Relaxed structures from a DFT study of NH2 adsorbed on Ge(100)-(2×1), with one SH and one H on each dimer, and every SH on the same side of the row

They can include metastable forms and reference structures, such as a clean host or a free molecule. Learned potentials proposed many of the starting structures, and made any amorphous part.

A slab (Ge56H26NS4, net moment 1 μB), relaxed in r2SCAN+rVV10 with the first 32 atoms held:
87
Lattice="11.3135 0 0 0 11.3135 0 0 0 29" pbc="T T F"
H 3.677 0.849 5.008
H 9.332 0.846 5.002
H 4.809 1.98 5.006
H 10.468 1.982 5.001
H 0.847 3.673 5.001
H 6.505 3.678 5.008
H 1.982 4.81 5.002
H 7.637 4.81 5.006
H 3.675 6.502 5
H 9.333 6.506 5.008
H 4.812 7.638 5.001
H 10.465 7.64 5.005
H 0.85 9.334 5.009
H 6.503 9.33 5.001
H 1.98 10.467 5.006
H 7.641 10.466 5
Ge 2.828 0 5.938
Ge 8.485 0 5.938
Ge 0 2.828 5.938
Ge 5.657 2.828 5.938
Ge 2.828 5.657 5.938
Ge 8.485 5.657 5.938
Ge 0 8.485 5.938
Ge 5.657 8.485 5.938
Ge 1.414 1.414 7.353
Ge 7.071 1.414 7.353
Ge 4.243 4.243 7.353
Ge 9.899 4.243 7.353
Ge 1.414 7.071 7.353
Ge 7.071 7.071 7.353
Ge 4.243 9.899 7.353
Ge 9.899 9.899 7.353
Ge 11.288 0.025 8.766
Ge 2.811 2.833 8.762
Ge 8.509 2.805 8.756
Ge 0.015 5.649 8.756
Ge 5.637 5.678 8.76
Ge 2.85 8.464 8.756
Ge 8.479 8.502 8.761
Ge 5.662 11.3 8.756
Ge 4.221 1.389 10.126
Ge 7.075 4.239 10.084
Ge 9.923 7.089 10.122
Ge 1.418 9.899 10.089
Ge 1.403 4.236 10.215
Ge 4.24 7.073 10.247
Ge 7.074 9.91 10.213
Ge 9.895 1.42 10.261
Ge 5.663 2.818 11.449
Ge 8.5 5.647 11.45
Ge 0.041 8.512 11.507
Ge 2.803 11.27 11.517
Ge 8.454 0.006 11.694
Ge 11.312 2.853 11.701
Ge 2.814 5.629 11.665
Ge 5.683 8.499 11.666
Ge 1.458 1.355 13.014
Ge 6.988 1.495 13.023
Ge 4.309 4.169 12.966
Ge 9.82 4.32 13.028
Ge 7.143 7.002 12.962
Ge 1.351 7.079 13.007
Ge 9.951 9.856 12.998
Ge 4.235 9.957 13.02
Ge 3.341 2.323 14.248
Ge 6.185 5.129 14.211
Ge 8.995 7.969 14.235
Ge 5.126 0.543 14.29
Ge 7.94 3.37 14.267
Ge 10.773 6.186 14.288
Ge 2.656 8.647 14.334
Ge 0.142 11.164 14.438
H 1.571 9.742 14.843
H 5.488 0.185 15.741
H 11.134 5.836 15.74
S 10.31 1.202 15.831
H 8.184 3.114 15.757
N 3.446 7.813 15.817
H 9.369 0.286 16.132
H 4.825 6.508 16.071
S 2.663 2.959 16.286
S 8.39 8.679 16.277
S 5.783 5.564 16.375
H 2.742 7.311 16.351
H 3.848 8.507 16.441
H 3.762 3.716 16.509
H 7.599 7.61 16.526

A slab (Ge56H26NS4, net moment 1 μB), relaxed in r2SCAN+rVV10 with the first 32 atoms held:
87
Lattice="11.3135 0 0 0 11.3135 0 0 0 29" pbc="T T F"
H 3.677 0.849 5.008
H 9.332 0.846 5.002
H 4.809 1.98 5.006
H 10.468 1.982 5.001
H 0.847 3.673 5.001
H 6.505 3.678 5.008
H 1.982 4.81 5.002
H 7.637 4.81 5.006
H 3.675 6.502 5
H 9.333 6.506 5.008
H 4.812 7.638 5.001
H 10.465 7.64 5.005
H 0.85 9.334 5.009
H 6.503 9.33 5.001
H 1.98 10.467 5.006
H 7.641 10.466 5
Ge 2.828 0 5.938
Ge 8.485 0 5.938
Ge 0 2.828 5.938
Ge 5.657 2.828 5.938
Ge 2.828 5.657 5.938
Ge 8.485 5.657 5.938
Ge 0 8.485 5.938
Ge 5.657 8.485 5.938
Ge 1.414 1.414 7.353
Ge 7.071 1.414 7.353
Ge 4.243 4.243 7.353
Ge 9.899 4.243 7.353
Ge 1.414 7.071 7.353
Ge 7.071 7.071 7.353
Ge 4.243 9.899 7.353
Ge 9.899 9.899 7.353
Ge 11.308 0.014 8.76
Ge 8.495 2.813 8.757
Ge 2.801 2.854 8.76
Ge 0.017 5.636 8.758
Ge 5.642 5.667 8.758
Ge 2.845 8.479 8.759
Ge 8.464 8.506 8.763
Ge 5.682 11.284 8.757
Ge 4.241 1.407 10.074
Ge 7.061 4.233 10.116
Ge 9.899 7.069 10.093
Ge 1.436 9.918 10.125
Ge 9.897 1.408 10.216
Ge 4.249 7.075 10.218
Ge 1.405 4.245 10.255
Ge 7.071 9.895 10.259
Ge 2.863 0.033 11.505
Ge 5.632 2.795 11.47
Ge 8.48 5.661 11.472
Ge 0.008 8.483 11.456
Ge 8.502 0.01 11.686
Ge 11.28 2.822 11.684
Ge 2.829 5.687 11.675
Ge 5.647 8.464 11.698
Ge 1.461 1.365 13.005
Ge 7.022 1.487 12.989
Ge 4.304 4.192 12.964
Ge 9.819 4.31 13.01
Ge 7.148 7.013 13.033
Ge 1.353 7.151 13.006
Ge 9.968 9.821 12.992
Ge 4.182 9.945 13.016
Ge 6.183 5.111 14.243
Ge 10.81 6.166 14.24
Ge 7.961 3.344 14.277
Ge 9.058 7.938 14.27
Ge 2.295 9.018 14.279
Ge 0.509 10.798 14.253
Ge 5.654 0.026 14.365
Ge 3.051 2.625 14.373
N 6.891 10.2 15.171
H 4.839 0.828 15.413
H 8.306 2.98 15.729
H 11.114 5.863 15.713
H 2.656 8.646 15.729
H 7.588 10.739 15.68
S 1.884 3.758 15.906
H 6.451 9.591 15.856
H 4.955 6.68 16.083
H 2.941 4.534 16.234
S 11.211 0.191 16.288
S 5.593 5.533 16.382
S 8.818 8.318 16.485
H 10.513 10.377 16.559
H 9.633 7.314 16.856

A slab (Ge56H26NS4, net moment 1 μB), relaxed in r2SCAN+rVV10 with the first 32 atoms held:
87
Lattice="11.3135 0 0 0 11.3135 0 0 0 29" pbc="T T F"
H 3.677 0.849 5.008
H 9.332 0.846 5.002
H 4.809 1.98 5.006
H 10.468 1.982 5.001
H 0.847 3.673 5.001
H 6.505 3.678 5.008
H 1.982 4.81 5.002
H 7.637 4.81 5.006
H 3.675 6.502 5
H 9.333 6.506 5.008
H 4.812 7.638 5.001
H 10.465 7.64 5.005
H 0.85 9.334 5.009
H 6.503 9.33 5.001
H 1.98 10.467 5.006
H 7.641 10.466 5
Ge 2.828 0 5.938
Ge 8.485 0 5.938
Ge 0 2.828 5.938
Ge 5.657 2.828 5.938
Ge 2.828 5.657 5.938
Ge 8.485 5.657 5.938
Ge 0 8.485 5.938
Ge 5.657 8.485 5.938
Ge 1.414 1.414 7.353
Ge 7.071 1.414 7.353
Ge 4.243 4.243 7.353
Ge 9.899 4.243 7.353
Ge 1.414 7.071 7.353
Ge 7.071 7.071 7.353
Ge 4.243 9.899 7.353
Ge 9.899 9.899 7.353
Ge 11.292 0.022 8.76
Ge 2.807 2.849 8.759
Ge 8.507 2.808 8.757
Ge 0.021 5.637 8.759
Ge 5.636 5.679 8.76
Ge 2.85 8.465 8.759
Ge 8.464 8.506 8.759
Ge 5.675 11.293 8.759
Ge 4.247 1.418 10.092
Ge 7.073 4.244 10.085
Ge 9.897 7.068 10.092
Ge 1.418 9.901 10.089
Ge 1.416 4.245 10.248
Ge 7.065 9.895 10.247
Ge 9.898 1.415 10.251
Ge 4.241 7.072 10.252
Ge 2.826 0.001 11.461
Ge 5.666 2.829 11.454
Ge 8.485 5.651 11.459
Ge 0.007 8.487 11.455
Ge 8.469 0.002 11.697
Ge 11.311 2.838 11.703
Ge 2.834 5.655 11.71
Ge 5.652 8.483 11.715
Ge 1.492 1.359 12.999
Ge 6.992 1.485 13.007
Ge 4.339 4.18 13.003
Ge 9.824 4.314 13.009
Ge 7.138 6.986 13.013
Ge 1.346 7.138 13.015
Ge 9.964 9.832 12.984
Ge 4.166 9.973 13.023
Ge 9.031 7.948 14.234
Ge 0.503 10.816 14.246
Ge 5.124 0.541 14.271
Ge 3.354 2.329 14.262
Ge 7.979 3.325 14.264
Ge 6.222 5.102 14.302
Ge 10.797 6.167 14.27
Ge 2.278 9.019 14.278
H 5.5 0.18 15.718
H 8.343 2.964 15.71
H 11.146 5.822 15.724
H 4.154 8.782 16.243
S 11.25 0.242 16.282
S 2.687 2.96 16.301
S 8.514 8.648 16.316
H 5.786 8.993 16.257
H 5.401 6.759 16.43
H 3.714 3.827 16.46
S 5.89 5.43 16.478
N 5.024 8.445 16.645
H 8.034 7.446 16.704
H 10.658 10.403 16.654
H 4.995 8.642 17.64

A slab (Ge56H26NS4, net moment 1 μB), relaxed in r2SCAN+rVV10 with the first 32 atoms held:
87
Lattice="11.3135 0 0 0 11.3135 0 0 0 29" pbc="T T F"
H 3.677 0.849 5.008
H 9.332 0.846 5.002
H 4.809 1.98 5.006
H 10.468 1.982 5.001
H 0.847 3.673 5.001
H 6.505 3.678 5.008
H 1.982 4.81 5.002
H 7.637 4.81 5.006
H 3.675 6.502 5
H 9.333 6.506 5.008
H 4.812 7.638 5.001
H 10.465 7.64 5.005
H 0.85 9.334 5.009
H 6.503 9.33 5.001
H 1.98 10.467 5.006
H 7.641 10.466 5
Ge 2.828 0 5.938
Ge 8.485 0 5.938
Ge 0 2.828 5.938
Ge 5.657 2.828 5.938
Ge 2.828 5.657 5.938
Ge 8.485 5.657 5.938
Ge 0 8.485 5.938
Ge 5.657 8.485 5.938
Ge 1.414 1.414 7.353
Ge 7.071 1.414 7.353
Ge 4.243 4.243 7.353
Ge 9.899 4.243 7.353
Ge 1.414 7.071 7.353
Ge 7.071 7.071 7.353
Ge 4.243 9.899 7.353
Ge 9.899 9.899 7.353
Ge 11.292 0.022 8.761
Ge 2.808 2.849 8.76
Ge 8.507 2.807 8.757
Ge 0.022 5.637 8.759
Ge 5.634 5.678 8.76
Ge 2.849 8.464 8.758
Ge 8.464 8.507 8.759
Ge 5.674 11.294 8.76
Ge 4.244 1.418 10.097
Ge 7.07 4.24 10.084
Ge 9.897 7.067 10.089
Ge 1.417 9.9 10.09
Ge 1.419 4.247 10.25
Ge 7.065 9.898 10.246
Ge 9.9 1.417 10.252
Ge 4.239 7.071 10.252
Ge 8.486 5.647 11.45
Ge 5.664 2.83 11.461
Ge 0.004 8.486 11.454
Ge 2.825 11.31 11.464
Ge 8.472 0.006 11.696
Ge 0.001 2.842 11.704
Ge 2.83 5.66 11.718
Ge 5.654 8.481 11.708
Ge 1.485 1.352 13.002
Ge 6.999 1.488 13.01
Ge 4.327 4.172 13.016
Ge 9.828 4.322 13.007
Ge 7.129 6.972 12.994
Ge 1.343 7.15 13.024
Ge 9.956 9.826 12.98
Ge 4.176 9.97 13.02
Ge 8.986 7.963 14.236
Ge 0.491 10.811 14.249
Ge 5.147 0.518 14.274
Ge 3.369 2.289 14.256
Ge 7.988 3.333 14.263
Ge 6.214 5.092 14.3
Ge 10.774 6.192 14.269
Ge 2.292 9.037 14.282
H 5.502 0.164 15.724
H 8.351 2.973 15.71
H 11.129 5.825 15.721
S 11.207 0.231 16.279
S 2.734 2.836 16.341
H 2.354 5.582 16.312
H 2.577 7.214 16.281
S 8.352 8.704 16.256
H 4.602 5.956 16.449
S 5.918 5.434 16.48
H 3.91 3.444 16.617
H 7.638 7.595 16.556
H 10.502 10.439 16.594
N 2.912 6.344 16.686
H 2.733 6.383 17.683

A slab (Ge56H26NS4, net moment 1 μB), relaxed in r2SCAN+rVV10 with the first 32 atoms held:
87
Lattice="11.3135 0 0 0 11.3135 0 0 0 29" pbc="T T F"
H 3.677 0.849 5.008
H 9.332 0.846 5.002
H 4.809 1.98 5.006
H 10.468 1.982 5.001
H 0.847 3.673 5.001
H 6.505 3.678 5.008
H 1.982 4.81 5.002
H 7.637 4.81 5.006
H 3.675 6.502 5
H 9.333 6.506 5.008
H 4.812 7.638 5.001
H 10.465 7.64 5.005
H 0.85 9.334 5.009
H 6.503 9.33 5.001
H 1.98 10.467 5.006
H 7.641 10.466 5
Ge 2.828 0 5.938
Ge 8.485 0 5.938
Ge 0 2.828 5.938
Ge 5.657 2.828 5.938
Ge 2.828 5.657 5.938
Ge 8.485 5.657 5.938
Ge 0 8.485 5.938
Ge 5.657 8.485 5.938
Ge 1.414 1.414 7.353
Ge 7.071 1.414 7.353
Ge 4.243 4.243 7.353
Ge 9.899 4.243 7.353
Ge 1.414 7.071 7.353
Ge 7.071 7.071 7.353
Ge 4.243 9.899 7.353
Ge 9.899 9.899 7.353
Ge 11.295 0.024 8.76
Ge 8.506 2.808 8.757
Ge 2.801 2.855 8.767
Ge 0.02 5.637 8.761
Ge 5.632 5.679 8.757
Ge 2.844 8.469 8.758
Ge 8.465 8.505 8.761
Ge 5.672 11.297 8.758
Ge 4.236 1.413 10.1
Ge 7.075 4.249 10.09
Ge 9.903 7.072 10.099
Ge 1.408 9.898 10.103
Ge 9.914 1.431 10.244
Ge 4.223 7.061 10.239
Ge 7.067 9.905 10.238
Ge 1.405 4.247 10.262
Ge 2.823 -0.001 11.482
Ge 5.655 2.837 11.46
Ge 8.5 5.645 11.469
Ge 0.005 8.476 11.481
Ge 8.502 0.007 11.674
Ge 11.302 2.85 11.738
Ge 2.798 5.677 11.726
Ge 5.647 8.472 11.67
Ge 1.473 1.342 13.036
Ge 7.067 1.525 12.986
Ge 4.304 4.186 13.009
Ge 7.131 7.001 12.971
Ge 9.969 9.843 12.994
Ge 4.138 9.896 13.01
Ge 9.829 4.35 13.073
Ge 1.308 7.147 13.076
Ge 5.113 0.552 14.049
Ge 3.354 2.313 14.28
Ge 7.956 3.381 14.311
Ge 6.189 5.134 14.255
Ge 8.951 8.01 14.252
Ge 2.264 9.022 14.322
Ge 0.502 10.797 14.299
Ge 10.734 6.236 14.353
H 8.262 2.999 15.773
H 11.085 5.882 15.809
H 2.664 8.677 15.774
N 5.652 0.101 15.987
H 6.289 10.607 16.01
H 4.626 6.421 16.11
S 8.152 8.861 16.224
S 11.228 0.211 16.349
H 6.13 0.895 16.407
S 5.682 5.647 16.422
S 2.997 2.649 16.486
H 7.398 7.777 16.515
H 3.935 3.621 16.57
H 4.829 11.219 16.553
H 10.663 10.36 16.719

A slab (Ge56H26NS4, net moment 1 μB), relaxed in r2SCAN+rVV10 with the first 32 atoms held:
87
Lattice="11.3135 0 0 0 11.3135 0 0 0 29" pbc="T T F"
H 3.677 0.849 5.008
H 9.332 0.846 5.002
H 4.809 1.98 5.006
H 10.468 1.982 5.001
H 0.847 3.673 5.001
H 6.505 3.678 5.008
H 1.982 4.81 5.002
H 7.637 4.81 5.006
H 3.675 6.502 5
H 9.333 6.506 5.008
H 4.812 7.638 5.001
H 10.465 7.64 5.005
H 0.85 9.334 5.009
H 6.503 9.33 5.001
H 1.98 10.467 5.006
H 7.641 10.466 5
Ge 2.828 0 5.938
Ge 8.485 0 5.938
Ge 0 2.828 5.938
Ge 5.657 2.828 5.938
Ge 2.828 5.657 5.938
Ge 8.485 5.657 5.938
Ge 0 8.485 5.938
Ge 5.657 8.485 5.938
Ge 1.414 1.414 7.353
Ge 7.071 1.414 7.353
Ge 4.243 4.243 7.353
Ge 9.899 4.243 7.353
Ge 1.414 7.071 7.353
Ge 7.071 7.071 7.353
Ge 4.243 9.899 7.353
Ge 9.899 9.899 7.353
Ge 11.295 0.021 8.761
Ge 2.81 2.845 8.759
Ge 8.504 2.808 8.757
Ge 0.022 5.633 8.756
Ge 5.634 5.68 8.765
Ge 2.847 8.468 8.759
Ge 8.459 8.51 8.758
Ge 5.678 11.291 8.759
Ge 4.244 1.41 10.091
Ge 7.068 4.233 10.093
Ge 9.897 7.071 10.077
Ge 1.42 9.904 10.098
Ge 9.896 1.416 10.246
Ge 1.413 4.236 10.246
Ge 4.24 7.084 10.254
Ge 7.072 9.904 10.255
Ge 8.492 5.649 11.443
Ge 0.002 8.476 11.445
Ge 2.843 0.001 11.473
Ge 5.669 2.797 11.469
Ge 8.477 0.017 11.711
Ge 11.301 2.833 11.706
Ge 2.824 5.656 11.694
Ge 5.643 8.511 11.719
Ge 1.482 1.348 12.999
Ge 4.31 4.16 12.978
Ge 9.821 4.325 13.014
Ge 7.141 6.998 12.974
Ge 1.321 7.122 12.996
Ge 9.969 9.824 12.981
Ge 6.966 1.439 13.059
Ge 4.19 10.014 13.059
Ge 6.212 5.096 14.215
Ge 9.006 7.959 14.237
Ge 2.306 8.98 14.221
Ge 0.543 10.766 14.235
Ge 3.349 2.309 14.253
Ge 7.974 3.32 14.255
Ge 10.782 6.179 14.285
Ge 5.104 0.492 14.512
H 8.321 3.025 15.723
H 11.146 5.831 15.736
H 2.617 8.605 15.689
H 4.874 6.537 16.125
S 0.11 0.108 16.346
S 2.611 3.038 16.266
S 8.395 8.711 16.271
S 5.766 5.565 16.395
H 3.677 3.848 16.459
H 7.784 7.56 16.625
H 3.217 10.614 16.599
H 10.816 10.271 16.697
N 4.043 11.202 16.661
H 3.755 0.781 17.058
H 4.72 10.756 17.268

A slab (Ge56H24S4), relaxed in r2SCAN+rVV10 with the first 32 atoms held:
84
Lattice="11.3135 0 0 0 11.3135 0 0 0 29" pbc="T T F"
H 3.677 0.849 5.008
H 9.332 0.846 5.002
H 4.809 1.98 5.006
H 10.468 1.982 5.001
H 0.847 3.673 5.001
H 6.505 3.678 5.008
H 1.982 4.81 5.002
H 7.637 4.81 5.006
H 3.675 6.502 5
H 9.333 6.506 5.008
H 4.812 7.638 5.001
H 10.465 7.64 5.005
H 0.85 9.334 5.009
H 6.503 9.33 5.001
H 1.98 10.467 5.006
H 7.641 10.466 5
Ge 2.828 0 5.938
Ge 8.485 0 5.938
Ge 0 2.828 5.938
Ge 5.657 2.828 5.938
Ge 2.828 5.657 5.938
Ge 8.485 5.657 5.938
Ge 0 8.485 5.938
Ge 5.657 8.485 5.938
Ge 1.414 1.414 7.353
Ge 7.071 1.414 7.353
Ge 4.243 4.243 7.353
Ge 9.899 4.243 7.353
Ge 1.414 7.071 7.353
Ge 7.071 7.071 7.353
Ge 4.243 9.899 7.353
Ge 9.899 9.899 7.353
Ge 11.29 0.023 8.757
Ge 2.81 2.842 8.765
Ge 8.505 2.808 8.753
Ge 0.019 5.642 8.757
Ge 5.633 5.681 8.761
Ge 2.852 8.462 8.758
Ge 8.472 8.504 8.766
Ge 5.67 11.296 8.757
Ge 4.234 1.397 10.11
Ge 7.072 4.239 10.082
Ge 9.917 7.079 10.108
Ge 1.414 9.903 10.081
Ge 9.898 1.418 10.247
Ge 1.418 4.253 10.239
Ge 7.059 9.896 10.238
Ge 4.24 7.071 10.256
Ge 5.666 2.818 11.449
Ge 8.497 5.645 11.446
Ge 0.054 8.48 11.479
Ge 2.832 11.264 11.484
Ge 8.454 0.02 11.685
Ge 11.299 2.858 11.69
Ge 2.804 5.673 11.711
Ge 5.636 8.51 11.707
Ge 9.919 9.79 12.943
Ge 1.523 1.393 12.958
Ge 6.976 1.484 13.027
Ge 4.31 4.168 12.972
Ge 9.829 4.336 13.027
Ge 7.139 6.998 12.961
Ge 1.416 7.21 13.074
Ge 4.104 9.899 13.074
Ge 6.202 5.112 14.219
Ge 9.007 7.928 14.241
Ge 0.241 11.068 14.225
Ge 5.121 0.482 14.27
Ge 3.383 2.305 14.264
Ge 7.97 3.342 14.271
Ge 10.832 6.191 14.27
Ge 2.662 8.653 14.708
H 1.399 9.903 14.699
H 5.492 0.175 15.729
H 8.293 3.019 15.737
H 11.13 5.83 15.734
S 10.88 0.6 16.161
H 4.89 6.552 16.155
S 8.37 8.756 16.228
S 2.642 2.936 16.28
S 5.78 5.569 16.397
H 3.704 3.738 16.513
H 10.067 10.882 16.465
H 7.772 7.621 16.646
